Computed values

We ran r2SCAN on HSE06 geometries on a chromium substitutional on titanium (CrTi) in rutile TiO₂ (P4₂/mnm) (charge -1, spin 3/2, about D2h symmetry, nucleus: Ti with 6 O at 1.89 to 2.00 Å, 2.91 Å from the atom with the most spin, mean of 2 alike) (remark: not checked against measurements) and found that its nuclear quadrupole coupling constant CQ of ⁴⁷Ti is -17.4 MHz.